DFT results

Compound; Space group; Method; Remark; ΔHf [eV atom⁻¹]
MoRu2IrO8; No. 35; DFT (PBE); doubtful: it includes the strain energy of another functional's geometry; -1.18
Pb2ScTaO6 (lead scandium tantalate); No. 123; vdW-DF-C09; doubtful: it includes the strain energy of another functional's geometry; -2.59